Calculated properties

compound & symmetry & system & functional & result \\
\hline
Cu & Fm$\bar{3}$m & adsorbed atomic I on the (111) surface, I* on the fcc site in the middle of the terrace (CN = 3 to terrace Cu), one adsorbate per 7.6 Å step length, non-reconstructed (332) vicinal slab, 11.7 Å terraces, close-packed B-step with a triangular microfacet & DFT (PBEsol) & z − z(unrelaxed terrace) 2.14 Å; minimum I-Cu distance 2.61 Å \\
W & Im$\bar{3}$m & solute Mo on the (110) surface, unreconstructed vicinal (5 4 $\bar{1}$) surface, steps along [1$\bar{1}$1], terrace width 11.6 Å, one Mo per 8.2 Å of step length, Mo substituting for a surface-layer W atom in the middle of the terrace & DFT (PBEsol) & z − z(unrelaxed terrace) -0.06 Å; minimum Mo-W distance 2.68 Å \\